Simulation summary

We ran r2SCAN with spin-orbit coupling on Mg2NiSn intermetallic (F-43m) and found that its E_inv (r2SCAN, negative for inverted bands) is -0.26 eV.
When SrSn6 intermetallic (R-3m) is calculated with r2SCAN with spin-orbit coupling, the E_inv (r2SCAN, negative for inverted bands) is -0.01 eV.